KInTe₂ (I4/mcm); HSE06+D3; E_f -0.85 eV atom⁻¹
Mo2Ga2C (P63/mmc), (0001) surface; DFT (r2SCAN) (remark: on (0001), nearest to Ga); DFT-r2SCAN reaction barrier for H₂O dissociation from the adsorbed molecular precursor 0.33 eV; EFS(H₂O dissociation, adjacent fragments, r²SCAN) -1.55 eV; energy of the H₂O dissociation transition state with the r2SCAN functional -0.358 eV
Ti₂MnFe₃ (P6₃/mmc); DFT (r2SCAN); E_f -0.18 eV atom⁻¹
Ca₂₄Ru₅VO₃₆ (P3̄); DFT (r2SCAN); lowest optical phonon frequency at Γ 110 1/cm
Sr₂HfO₄ (P4₂/ncm), gallium atom occupying a hafnium lattice site; r²SCAN, against HSE06's band edges; acceptor ionisation energy (EA − EV) 1.15 eV; distance of the deepest charge transition level from the closer band edge 1.15 eV; defect luminescence band maximum 3.11 eV; classical energy barrier to non-radiative capture at the defect 2.11 eV
HfMoGe (Pnma); DFT (r2SCAN); elongation of the equilibrium morphology 1.06; flatness of the crystal's equilibrium form 1.01; area fraction of the dominant facet family in the Wulff shape 35 %; weighted surface energy of the Wulff shape 2.14 J/m2; formation energy ΔEf for a 5 nm crystallite -0.302 eV atom⁻¹; sphericity of the equilibrium crystal shape 0.94
Cu₂BeSiTe₄ (I4̄2m); r²SCAN+rVV10; cell volume per atom 24.8 A^3/atom
ilmenite-type LiAsO₃ (R3̄); the study of doping limits (r²SCAN, against HSE06's band edges); n-type Fermi-level pinning position below the conduction band edge 1.88 eV; p-type pinning level E_pin − E_VBM 1.73 eV
WNiP (P-62m); DFT (r2SCAN); ρ_calc 12.45 g/cm3; formation energy ΔEcp relative to the most competing phases 52 meV atom⁻¹; cohesive energy (E_coh) 5.69 eV atom⁻¹; DOS(EF) 0.80 per eV per atom
W₂Si (Fddd); DFT (r2SCAN); F adsorption energy (r2SCAN) -1.791 eV
Lu₁₂Sb₃AsO₂₈ (C2/m), (101) facet; DFT (r2SCAN); surface energy σ 1.15 J/m2
LuRh₃C (Pm3̄m); r²SCAN+rVV10; cell volume per atom 13.8 A^3/atom
Ba₃SnN (P4/mmm); DFT (r2SCAN); ρ_calc 5.32 g/cm3; formation energy ΔEcp relative to the most competing phases 63 meV atom⁻¹; cohesive energy (E_coh) 3.52 eV atom⁻¹; DOS(EF) 0.63 per eV per atom
Ca₆ZrO₈ (Fm3̄m); r²SCAN, quasi-harmonic to first order; mean linear thermal expansion coefficient at 300 K from r2SCAN 11.3 ppm/°C; r²SCAN mean coefficient of linear thermal expansion (CLTE) between 300 and 1000 K 12.6 ppm/°C; r2SCAN-calculated mean Grüneisen constant at 300 K 1.52; isochoric temperature derivative of pressure at 300 K from r2SCAN 3.55 MPa/K
Hf₅Zr₂N₂ (C2/m), iron interstitial; DFT (r2SCAN); binding energy of an extra iron atom to the host lattice -1.11 eV; effective volume of one added iron atom 15.0 Å^3; net cell magnetic moment change ΔM for one added Fe atom 0.00 μ_B
Ta₂VB₄ (Immm), (001) facet; DFT (r2SCAN); surface energy σ 3.76 J/m2
monoclinic In₂Ge₂O₇; G0W0 with spin-orbit coupling; calculated energy gap 4.54 eV [measured: band gap = 4.43 eV]
ZnGaAlS₄ (I4̄), (101) facet; DFT (r2SCAN) (remark: may be polar); surface energy σ 0.66 J/m2
BaCu9Ge4 (I4/mcm), (001) surface; DFT (r2SCAN); surface energy σ 1.02 J/m2
CuGaO₂ (Pna2₁); r²SCAN+rVV10; ρ_calc 5.87 g/cm3; formation energy ΔEcp relative to the most competing phases 185 meV atom⁻¹; cohesive energy (E_coh) 4.58 eV atom⁻¹ [measured: CuGaO2 (R-3m): density = 6.034 g/cm³ (X-ray)]
Th₃Pd₄ (R3̄), (145̄0) facet; r²SCAN+rVV10; surface energy σ 1.47 J/m2
Pb₂MgTeO₆ (Fm3̄m), (110) facet; HSE06, as a correction to r²SCAN (remark: about 1.2 eV less on a face of like energy; the crystal distorts in a learned potential); HSE06 electron affinity 2.76 eV; HSE06 E_vac − E_VBM at the most stable surface 6.98 eV
Pt₃Ru(SO₄)₄ (P1̄); DFT (r2SCAN); ρ_calc 5.10 g/cm3; formation energy ΔEcp relative to the most competing phases 86 meV atom⁻¹; cohesive energy (E_coh) 4.28 eV atom⁻¹
Zr2AlSi (Amm2), (110) surface; DFT (r2SCAN); electron work function 4.26 eV
YNiGe (Pnma); DFT (r2SCAN); modulus of rigidity 64 GPa; Young modulus 161 GPa
CrB-type SrSi; r²SCAN+rVV10; E_surf for the lowest-energy termination of the most easily formed face 0.55 J/m2; work function Φ for the most stable facet and termination 1.83 eV
Sn₂SeS (Pmc2₁); the study of doping limits (r²SCAN+rVV10, against HSE06's band edges); n-type Fermi-level pinning position below the conduction band edge 0.02 eV; p-type pinning level E_pin − E_VBM -0.56 eV
orthorhombic SrSnO3 (Pnma), (100) surface; r²SCAN+rVV10; surface energy σ 1.62 J/m2
Hg2SeS (P-4m2), (110) surface; DFT (r2SCAN); ionisation energy 5.61 eV
tetragonal PbTiO3 (P4mm); DFT (PBEsol); weighted surface energy of the Wulff shape 0.79 J/m2; area fraction of the dominant facet family in the Wulff shape 28 %
Fe4Al3Si (P4/mmm), (104) surface; DFT (r2SCAN); H adsorption energy (r2SCAN) -0.43 eV; S adsorption energy (r2SCAN) -1.77 eV; r2SCAN adsorption energy of H relative to that of S 1.34 eV
La₃Hg (P6₃/mmc); DFT (r2SCAN); ρ_calc 8.09 g/cm3; formation energy ΔEcp relative to the most competing phases 68 meV atom⁻¹; cohesive energy (E_coh) 3.32 eV atom⁻¹; DOS(EF) 1.19 per eV per atom